DFT results

formula  case  functional  internuclear distance of the Ru–Br bond [angstrom]  shortest Ru–O(aqua) bond length [angstrom]  length of the longest ruthenium–water bond [angstrom]
[RuBr(H2O)5]²⁺ complex in water  octahedral, doublet  B3LYP-D4/C-PCM with no outer waters  2.456  2.044  2.096